Computed values

At the PET-OMat-S (machine-learned potential) level, MgNiO2 (C2/m) shows a lowest q = 0 optical phonon frequency ν$_{opt}$ (minus sign if imaginary) of 159.7 1/cm.
According to MACE-MPA-0 (machine-learned potential), the lanthanum titanium vanadium oxide La$_2$TiVO$_6$ (#225) has a lowest q = 0 optical phonon frequency ν$_{opt}$ (minus sign if imaginary) of -223.5 1/cm.
At the MACE-MPA-0 (machine-learned potential) level, ordered Sr$_{0.5}$Ba$_{0.5}$ZrO$_3$ (#121) shows a lowest q = 0 optical phonon frequency ν$_{opt}$ (minus sign if imaginary) of -61.53 1/cm.
According to LDA, a 2D sheet of PtAsF has a lowest q = 0 optical phonon frequency ν$_{opt}$ (minus sign if imaginary) of 184.1 1/cm.
At the PBEsol level, CaC2-type strontium carbide (+3% strain applied along the [110] axis) shows a lowest q = 0 optical phonon frequency ν$_{opt}$ (minus sign if imaginary) of 160.0 1/cm.
According to PET-OMAD-S (machine-learned potential), Ge5C3 (P3m1) has a lowest q = 0 optical phonon frequency ν$_{opt}$ (minus sign if imaginary) of 35.11 1/cm.
At the PBEsol level, Pd$_3$Fe intermetallic (#221) (at the lattice parameters of Ni$_3$Fe) shows a lowest q = 0 optical phonon frequency ν$_{opt}$ (minus sign if imaginary) of 236.3 1/cm.
At the MACE-MPA-0 (machine-learned potential) level, the cerium gadolinium copper oxide CeGdCuO$_4$ (#63) shows a lowest q = 0 optical phonon frequency ν$_{opt}$ (minus sign if imaginary) of -129.6 1/cm.
According to rigid-ion Morse (force field), SiGeO4 (I41md) (-1% uniaxial strain along [001]) has a lowest q = 0 optical phonon frequency ν$_{opt}$ (minus sign if imaginary) of 170.4 1/cm.
According to PET-OMAD-S (machine-learned potential), Zn5Sn (R32) has a lowest q = 0 optical phonon frequency ν$_{opt}$ (minus sign if imaginary) of -25.67 1/cm.
According to PBE, hexagonal-diamond germanium (#194) ([1$\bar{1}$00], [0001] shear strain component = +1.5%) has a lowest q = 0 optical phonon frequency ν$_{opt}$ (minus sign if imaginary) of 52.05 1/cm.
According to PBEsol, Pb$_3$S$_2$Se (#71) (+0.75% strain applied along the [100] axis) has a lowest q = 0 optical phonon frequency ν$_{opt}$ (minus sign if imaginary) of 31.61 1/cm.
According to PBEsol, the potassium lanthanum hafnium oxide KLaHfO$_4$ (#129) has a lowest q = 0 optical phonon frequency ν$_{opt}$ (minus sign if imaginary) of 41.14 1/cm.
According to PET-OMAD-S (machine-learned potential), a 2D sheet of gallium(II) sulfide has a lowest q = 0 optical phonon frequency ν$_{opt}$ (minus sign if imaginary) of 66.64 1/cm.
At the LDA level, In$_2$GeS (#160) shows a lowest q = 0 optical phonon frequency ν$_{opt}$ (minus sign if imaginary) of 37.43 1/cm.
At the MACE-MPA-0 (machine-learned potential) level, cadmium metagermanate (#167) shows a lowest q = 0 optical phonon frequency ν$_{opt}$ (minus sign if imaginary) of 35.56 1/cm.